Calculated properties

With HSE06-D3(BJ)//r2SCAN+rVV10 with a ωB97M-V cluster correction, we obtain for the etch step (*Si)2(*SiF)Si• + HBr(g) → (*Si)2(*SiF)SiBr + H(g) (the dangling bond taking Br from HBr) on dimer-reconstructed Si(100)-(2×1) surface with each dimer atom capped by one F (in-plane supercell area: 1.18 nm2) (remark: not checked against measurements) an E_ads of the reactant prior to reaction (more negative = stronger binding) of -0.31 eV, a reaction energy at infinite separation of both reactants and products of 0.23 eV, a ΔE from separated reactants to adsorbed products, prior to desorption of 0.27 eV and an energy to desorb the gaseous product of -0.04 eV.
With r2SCAN+rVV10, we obtain for the etch step (*O)SiF3 + HBr(g) → *OH + SiBrF3(g) (HBr breaking the last Si-O back bond; once the site has reacted with 1 HF) on OH-terminated α-quartz SiO2(0001) (geminal silanols, 9.7 OH/nm²) (lateral cell size: 1.44 nm²) (remark: not checked against measurements) an E_ads = E(surface + reactant) − E(surface) − E(reactant) of -0.26 eV, an energy of reaction for infinitely separated reactants and products of 0.43 eV, a reaction energy before product desorption (relative to isolated reactants) of -0.07 eV and an E_des of the gaseous product of 0.50 eV.
Calculations on the etch step (*N)2SiF2 + H2O(g) → (*N)SiF2(OH) + *NH (H2O breaking the Si-N back bond; once the site has reacted with 1 HF; the site also has a dative bond to *NH) on a-Si3N4 with 4.3 NH2/nm² and 4.3 NH/nm² (at the Si that starts bonded to F at 1.64, F at 1.68, N at 1.86, N at 1.96 and N at 1.97 Å, whose 1.96 Å bond breaks, 1.16 nm² cell) with rev-vdW-DF2//r2SCAN+rVV10 (remark: not checked against measurements; one patch of a glass that a learned potential made; one site of one small amorphous model; the surface is metastable, as it has a lower form) yield an E_ads = E(surface + reactant) − E(surface) − E(reactant) of -0.70 eV.
Calculations on the reaction SiH3CH3(g) → SiH3* + CH3* (dissociative adsorption) at the two atoms of one dimer (bare Ge and bare Ge) on otherwise H-covered Si(001)-2×1 (2.36 nm² cell) with RPBE//r2SCAN+rVV10 (remark: not checked against measurements) yield an adsorption energy before reaction, E(adsorbed) − E(separated) of 0.19 eV and a reaction energy from separated reactants to product of -0.96 eV.